Task: estimate the MACE-MPA-0 (machine-learned potential) result for Ni2GeSi (space group No. 25) (remark: without LO-TO splitting).
Answer: top zone-centre optical mode 323 cm^-1

Q: What does DFT (LDA) give for the indium gallium aluminum nitride In2Ga3AlN6 (space group No. 8) (remark: doubtful: it includes the strain energy of another functional's geometry)?
A: The heat of formation is -0.62 eV atom⁻¹.

Q: What does DFT (r2SCAN) give for hcp Sr(10-10) (space group No. 194) (14.5 Å thick film)?
A: The γ_surf is 0.39 J/m².

Q: What does DFT (r2SCAN) give for a film, in (111) orientation, of intermetallic NbCd3 (~12 Å thick, outermost Cd replaced by Pb)?
A: The theoretical band gap is 0.00 eV.

Q: What does PET-MAD-S 1.6 (machine-learned potential) give for the (0001) facet of titanium sulfide Ti3S4 (space group No. 176) (5.0 Å thick film)?
A: The γ_surf is 0.98 J/m².

Task: estimate the DFT (LDA) result for the magnesium sulfide MgS (space group No. 186).
Answer: unit-cell edge length a 3.972 Å and cell parameter along the c axis 12.84 Å

Q: What does rev-vdW-DF2 give for a neutral S-on-Se antisite (site 2 of 7) in WMo3SSe7 (space group P3m1) (36-atom cell)?
A: The mean outward NN displacement Δr around the defect is -0.037 Å and the maximum displacement of a host atom from its unrelaxed position is 0.037 Å.

Task: estimate the BLYP result for the (11-20) facet of tantalum niobium nitride TaNbN (space group No. 156) (6.2 Å thick film).
Answer: theoretical band gap 0.00 eV

Task: estimate the RPBE result for the (0 0 1) facet of stishovite (SiO2) (4.0 Å thick film).
Answer: ionisation energy 6.84 eV
Measurements on SiO2 (amorphous) find an ionisation energy of 9.4 eV.

Q: What does SevenNet-l3i5 (machine-learned potential) give for LaSiGeTaO8 (space group No. 119)?
A: The K_0 is 151 GPa.

Task: estimate the LDA (VWN) result for Mo(1 1 0) (4.5 Å thick film).
Answer: near-Fermi-level density of states (DOS, window half-width ≈ 0.2 eV) 1.065 states/eV per atom

Q: What does HSE06@PBE give for a 2D slab of SnSiS2Se2 (remark: doubtful)?
A: The electron affinity is 5.73 eV.

Task: estimate the PBEsol+D3 result for the (010) surface of Hg2ZnTe3 (space group Imm2) (13.8 Å film).
Answer: ionisation energy 5.08 eV

Task: estimate the DFT-PBE result for a neutral Pt vacancy in Cu6PtGa (space group P4/mmm) (32-atom cell).
Answer: near-Fermi-level density of states (DOS, window half-width ≈ 0.4 eV) 0.340 states/eV per atom

Task: estimate the DFT-PBEsol result for W2B (space group I4/mcm) (under -2% of biaxial strain in the (001) plane).
Answer: near-Fermi-level density of states (DOS, window half-width ≈ 0.4 eV) 0.547 states/eV per atom

Q: What does DFT-PBEsol give for the (1 0 0) facet of titanium gallium antimonide TiGaSb (space group No. 43) (6.6 Å thick film)?
A: The workfunction is 4.15 eV.

Q: What does DFT-PBE give for substitutional Zn on the Ga site in A15 Mo3Ga (space group No. 223) (1 out of 8) (remark: doubtful: it includes the strain energy of another functional's geometry)?
A: The substitutional energy is 0.69 eV.

Q: What does PET-OMat-S (machine-learned potential) give for In2GaPAs2 (space group No. 156)?
A: The lowest optical phonon frequency at Γ (imaginary shown as negative) is 39.04 cm^-1.

Task: estimate the DFT (r2SCAN) result for the (010) surface of SiSn (space group Cm) (4.2 Å film, hydrogen-capped).
Answer: surface energy γ relative to the bulk crystal and gas-phase H2 0.252 J/m²

Task: estimate the DFT-PBEsol result for a (11-20) film of AuAg (about 7 Å thick, with Zn for the outermost Ag) (remark: doubtful).
Answer: near-Fermi-level density of states (DOS, window half-width ≈ 0.2 eV) 0.308 states/eV per atom

Task: estimate the rVV10 result for substitutional In on the Ti site (next to 3 S and 3 Se) in TiSnS3Se (space group No. 156) (1 out of 6).
Answer: substitutional energy 2.86 eV

Task: estimate the PW91 result for ferroelectric LiTaO3(11-20) (5.1 Å thick film).
Answer: ionisation energy 6.34 eV

Task: estimate the PET-OMAD-S (machine-learned potential) result for the (10-10) surface of LiGaS2 (space group P-3m1) (15.3 Å film).
Answer: γ_surf 0.45 J/m²

Task: estimate the HSE06@PBE result for the (1 0 0) facet of tin silicide SnSi5 (space group No. 119) (film thickness: 4.0 Å, termination: H).
Answer: theoretical band gap 2.23 eV

Q: What does DFT (LDA) give for Pb substituting for Al (site 2 of 2) in defect chalcopyrite CdAl2Te4 (space group I-4) (1 in 10) (remark: doubtful)?
A: The total spin moment per cell is 0.000 μB and the largest local spin magnetic moment μ_spin is 0.000 μB.

Q: What does PET-OMat-S (machine-learned potential) give for the (100) surface of Si2CGe (space group Pmn21) (8.5 Å film)?
A: The γ_surf is 1.04 J/m².

Task: estimate the PET-OMat-S (machine-learned potential) result for a neutral C vacancy (next to 3 Hf and 1 Si) in HfSiC2 (space group R3m) (28-atom cell, from the pure elements).
Answer: defect formation energy 0.80 eV

Task: estimate the DFT-PBEsol result for substitutional In on the Zn site (site 2 of 3) in magnesium zinc oxide MgZn3O4 (space group No. 156) (dopant: In, 8.33%).
Answer: unit-cell edge length a 3.278 Å, cell parameter along the c axis 10.46 Å, mean dopant–neighbour distance over the 4 closest atoms 2.098 Å and volume change per atom 2.592 %

Task: estimate the DFT-PBEsol result for the (0 0 1) facet of ruthenium nickel silicide RuNiSi2 (space group No. 4) (9.1 Å thick film).
Answer: workfunction 4.49 eV

Task: estimate the DFT-PBE result for the calcium cadmium zinc oxide CaCdZn2O4 (space group No. 38).
Answer: orientationally averaged effective hole mass (harmonic average) 0.645 m₀

Task: estimate the DFT-PBE result for the (110) surface of RuFe2Ni (space group P4/mmm) (8.4 Å film).
Answer: near-Fermi-level density of states (DOS, window half-width ≈ 0.2 eV) 1.330 states/eV per atom, spin polarization around the Fermi energy -13.26 % and largest local spin magnetic moment μ_spin 2.828 μB

Task: estimate the DFT (r2SCAN) result for Zr substituting for Ta in TaNbRu2 (space group P4/mmm) (1 in 8).
Answer: near-Fermi-level density of states (DOS, window half-width ≈ 0.4 eV) 0.794 states/eV per atom